Calculated properties

Crystal & Space group & Case & Functional & Remark & Result \\
\hline
the gas-phase dissociative electron attachment e⁻ + WF5(NH2) → WF5 + NH2⁻ & - & - & PBE0-D3(BJ)//ωB97X-D3(BJ) & not checked against measurements & thermochemical threshold energy at 0 K 2.78 eV \\
wurtzite AlN & P63mc & O on N's site, charge +1, no free-carrier scattering, 1e20 defects/cm³, averaged over directions & HSE06 (partly with r2SCAN force constants) + T-matrix and Boltzmann transport & the same calculation in r2SCAN missed its lab check on dopants that give free carriers; the defect's scattering is probably a little low & lattice thermal conductivity at 200 K 572 W/(m K); lattice thermal conductivity at 400 K 198 W/(m K); lattice thermal conductivity at 600 K 120 W/(m K) \\
clean TiN(100) surface & - & reaction Mo(cht)(CO)3 → C10H7MoO3* + H* (by C-H scission, on the surface's metal atoms; Mo(cht)(CO)3 = tricarbonyl(cycloheptatriene)molybdenum) at a full inhibitor layer of butylphosphonic acid (bound by BuPO3H2 → PC4H10O3* + ½ H2; 5.6 per nm²), less one molecule per cell,, 1.78 nm² cell & rev-vdW-DF2//r2SCAN+rVV10 & not checked against measurements; from a constrained structure, not a true saddle; its electronic state is in doubt & activation barrier (from the adsorbed state) 4.64 eV \\
the gas-phase ion-pair formation e⁻ + HfF4(py) → HfF3(py)⁺ + F⁻ + e⁻ & - & py: pyridine & r2SCAN-D4//ωB97X-D3(BJ) & not checked against measurements & thermochemical threshold energy at 0 K 8.90 eV \\